Relaxed structures from a DFT study of CH3NCH adsorbed on Pt(111)

They can include metastable forms and reference structures, such as a clean host or a free molecule. Learned potentials proposed many of the starting structures, and made any amorphous part.

A slab (C2H4NPt76), relaxed in rev-vdW-DF2 with the first 38 atoms held:
83
Lattice="12.1874 0 0 -6.0937 10.5546 0 0 0 25" pbc="T T F"
Pt 0 0 6
Pt 4.811 0.555 6
Pt 9.622 1.111 6
Pt 2.245 1.667 6
Pt 7.056 2.222 6
Pt -0.321 2.777 6
Pt 4.49 3.333 6
Pt 9.301 3.889 6
Pt 1.924 4.444 6
Pt 6.735 5 6
Pt -0.641 5.555 6
Pt 4.169 6.111 6
Pt -3.207 6.666 6
Pt 1.604 7.222 6
Pt 6.414 7.777 6
Pt -0.962 8.333 6
Pt 3.849 8.888 6
Pt -3.528 9.444 6
Pt 1.283 9.999 6
Pt 3.207 0.37 8.283
Pt 8.018 0.926 8.283
Pt 0.641 1.481 8.283
Pt 5.452 2.037 8.283
Pt 10.263 2.592 8.283
Pt 2.886 3.148 8.283
Pt 7.697 3.703 8.283
Pt 0.321 4.259 8.283
Pt 5.132 4.814 8.283
Pt -2.245 5.37 8.283
Pt 2.566 5.925 8.283
Pt 7.377 6.481 8.283
Pt 0 7.036 8.283
Pt 4.811 7.592 8.283
Pt -2.566 8.147 8.283
Pt 2.245 8.703 8.283
Pt -5.132 9.258 8.283
Pt -0.321 9.814 8.283
Pt 4.49 10.369 8.283
Pt 1.607 0.18 10.532
Pt 6.423 0.743 10.539
Pt 3.859 1.856 10.533
Pt 8.671 2.408 10.543
Pt 6.096 3.522 10.533
Pt 8.348 5.18 10.538
Pt 5.77 6.29 10.534
Pt -1.598 6.849 10.523
Pt 3.214 7.412 10.544
Pt -4.165 7.958 10.536
Pt 0.649 8.52 10.534
Pt 5.457 9.08 10.538
Pt -1.919 9.629 10.539
Pt 2.904 10.195 10.541
Pt 11.25 1.329 10.597
Pt 1.285 2.963 10.558
Pt -1.264 4.058 10.571
Pt 3.495 4.628 10.608
Pt 0.975 5.735 10.563
Pt 4.842 0.556 12.835
Pt 9.628 1.114 12.846
Pt 2.298 1.628 12.793
Pt 7.082 2.233 12.835
Pt 4.549 3.324 12.842
Pt 9.298 3.907 12.838
Pt 6.75 5.014 12.837
Pt -0.67 5.616 12.799
Pt 4.212 6.142 12.848
Pt -3.202 6.683 12.835
Pt 1.62 7.259 12.83
Pt 6.436 7.78 12.832
Pt -0.943 8.352 12.834
Pt 3.867 8.902 12.84
Pt -3.509 9.439 12.833
Pt 1.3 10.017 12.833
Pt -6.076 10.54 12.838
Pt 2.002 4.462 12.931
Pt -0.31 2.773 12.993
C 0.302 3.318 14.778
N 1.343 4.072 14.827
H -0.201 3.001 15.705
C 1.974 4.594 16.029
H 1.95 5.692 15.995
H 3.025 4.27 16.051
H 1.444 4.23 16.922

A slab (C2H4NPt76), relaxed in rev-vdW-DF2 with the first 38 atoms held:
83
Lattice="12.1874 0 0 -6.0937 10.5546 0 0 0 25" pbc="T T F"
Pt 0 0 6
Pt 4.811 0.555 6
Pt 9.622 1.111 6
Pt 2.245 1.667 6
Pt 7.056 2.222 6
Pt -0.321 2.777 6
Pt 4.49 3.333 6
Pt 9.301 3.889 6
Pt 1.924 4.444 6
Pt 6.735 5 6
Pt -0.641 5.555 6
Pt 4.169 6.111 6
Pt -3.207 6.666 6
Pt 1.604 7.222 6
Pt 6.414 7.777 6
Pt -0.962 8.333 6
Pt 3.849 8.888 6
Pt -3.528 9.444 6
Pt 1.283 9.999 6
Pt 3.207 0.37 8.283
Pt 8.018 0.926 8.283
Pt 0.641 1.481 8.283
Pt 5.452 2.037 8.283
Pt 10.263 2.592 8.283
Pt 2.886 3.148 8.283
Pt 7.697 3.703 8.283
Pt 0.321 4.259 8.283
Pt 5.132 4.814 8.283
Pt -2.245 5.37 8.283
Pt 2.566 5.925 8.283
Pt 7.377 6.481 8.283
Pt 0 7.036 8.283
Pt 4.811 7.592 8.283
Pt -2.566 8.147 8.283
Pt 2.245 8.703 8.283
Pt -5.132 9.258 8.283
Pt -0.321 9.814 8.283
Pt 4.49 10.369 8.283
Pt 1.595 0.182 10.535
Pt 11.228 1.298 10.535
Pt 3.854 1.849 10.53
Pt 8.661 2.407 10.537
Pt 1.285 2.972 10.534
Pt 6.096 3.511 10.532
Pt -1.27 4.085 10.54
Pt 3.53 4.628 10.537
Pt 8.346 5.186 10.538
Pt 5.779 6.296 10.533
Pt -1.595 6.855 10.536
Pt -4.173 7.964 10.536
Pt -1.922 9.63 10.539
Pt 6.439 0.711 10.603
Pt 0.983 5.772 10.574
Pt 3.21 7.413 10.563
Pt 0.658 8.516 10.574
Pt 5.427 9.068 10.567
Pt 2.889 10.173 10.579
Pt 12.179 0.003 12.835
Pt 4.748 0.592 12.846
Pt 9.643 1.154 12.809
Pt 2.236 1.673 12.829
Pt 7.059 2.306 12.848
Pt -0.308 2.792 12.83
Pt 4.494 3.337 12.837
Pt 9.322 3.919 12.835
Pt 1.934 4.424 12.841
Pt 6.759 5.019 12.834
Pt -0.622 5.577 12.836
Pt 4.22 6.064 12.82
Pt -3.195 6.68 12.832
Pt 6.447 7.773 12.842
Pt -0.978 8.338 12.813
Pt -3.542 9.459 12.834
Pt 1.656 7.177 12.944
Pt 3.901 8.845 12.941
Pt 1.184 10.154 12.918
C 2.476 8.334 14.474
N 1.752 9.415 14.705
H 2.902 7.8 15.339
H 8.088 0.482 16.003
C 1.531 10.038 15.993
H 0.45 10.161 16.159
H 1.966 9.416 16.79

A slab (C2H4NPt76), relaxed in rev-vdW-DF2 with the first 38 atoms held:
83
Lattice="12.1874 0 0 -6.0937 10.5546 0 0 0 25" pbc="T T F"
Pt 0 0 6
Pt 4.811 0.555 6
Pt 9.622 1.111 6
Pt 2.245 1.667 6
Pt 7.056 2.222 6
Pt -0.321 2.777 6
Pt 4.49 3.333 6
Pt 9.301 3.889 6
Pt 1.924 4.444 6
Pt 6.735 5 6
Pt -0.641 5.555 6
Pt 4.169 6.111 6
Pt -3.207 6.666 6
Pt 1.604 7.222 6
Pt 6.414 7.777 6
Pt -0.962 8.333 6
Pt 3.849 8.888 6
Pt -3.528 9.444 6
Pt 1.283 9.999 6
Pt 3.207 0.37 8.283
Pt 8.018 0.926 8.283
Pt 0.641 1.481 8.283
Pt 5.452 2.037 8.283
Pt 10.263 2.592 8.283
Pt 2.886 3.148 8.283
Pt 7.697 3.703 8.283
Pt 0.321 4.259 8.283
Pt 5.132 4.814 8.283
Pt -2.245 5.37 8.283
Pt 2.566 5.925 8.283
Pt 7.377 6.481 8.283
Pt 0 7.036 8.283
Pt 4.811 7.592 8.283
Pt -2.566 8.147 8.283
Pt 2.245 8.703 8.283
Pt -5.132 9.258 8.283
Pt -0.321 9.814 8.283
Pt 4.49 10.369 8.283
Pt 1.593 0.181 10.535
Pt 11.226 1.297 10.535
Pt 3.853 1.848 10.53
Pt 8.66 2.407 10.538
Pt 1.284 2.971 10.534
Pt 6.095 3.51 10.532
Pt -1.271 4.084 10.54
Pt 3.529 4.627 10.537
Pt 8.345 5.185 10.537
Pt 5.778 6.296 10.533
Pt -1.596 6.854 10.536
Pt -4.174 7.964 10.536
Pt -1.923 9.63 10.538
Pt 6.438 0.711 10.603
Pt 0.982 5.771 10.573
Pt 3.209 7.413 10.563
Pt 0.657 8.515 10.575
Pt 5.425 9.068 10.568
Pt 2.889 10.173 10.579
Pt 12.177 0.002 12.835
Pt 4.745 0.591 12.846
Pt 9.641 1.152 12.81
Pt 2.234 1.672 12.829
Pt 7.057 2.306 12.848
Pt -0.31 2.791 12.83
Pt 4.492 3.336 12.837
Pt 9.321 3.918 12.835
Pt 1.932 4.423 12.841
Pt 6.757 5.017 12.834
Pt -0.624 5.576 12.836
Pt 4.219 6.063 12.82
Pt -3.196 6.679 12.832
Pt 6.445 7.772 12.843
Pt -0.98 8.337 12.812
Pt -3.544 9.458 12.834
Pt 1.654 7.174 12.943
Pt 3.897 8.844 12.943
Pt 1.181 10.154 12.917
C 2.488 8.344 14.473
N 1.741 9.409 14.704
H 2.904 7.805 15.34
H 7.944 0.452 16.049
C 1.444 9.985 15.999
H 0.353 10.045 16.131
H 1.885 9.366 16.795
